1. Al2Y6O (space group Fm-3m, no. 225), (111) facet, 5.5 Å film: MACE-MPA-0 (machine-learned potential) γ_surf 0.94 J/m2
2. InBaTeO6 (space group P312, no. 149), (11-20) facet, 5.5 Å film: MS0 (remark: doubtful: it includes the strain energy of another functional's geometry) γ_surf 0.89 J/m2
3. Pd5Ir (space group P-6m2, no. 187), (11-20) facet, 5.5 Å film: PET-MAD-S 1.6 (machine-learned potential) γ_surf 1.91 J/m2
4. Ba4SSe3 (space group R-3m, no. 166), (11-20) facet, 9.2 Å film: HSE06 γ_surf 0.62 J/m2
5. LaZn4 (space group Cmcm), (100) surface, 6.2 Å film: r2SCAN γ_surf 1.12 J/m2
6. BaZn2AlGe (space group I4mm), (100) surface, 11.1 Å film: LDA (remark: doubtful: it includes the strain energy of another functional's geometry) γ_surf 1.11 J/m2
7. Ni2As (space group Fm-3m, no. 225), (111) facet, 9.3 Å film: PBEsol γ_surf 1.01 J/m2
8. SrMgTiPt2 (space group I-4m2), (100) surface, 4.3 Å film: r²SCAN+SOC (remark: doubtful: it includes the strain energy of another functional's geometry) γ_surf 1.20 J/m2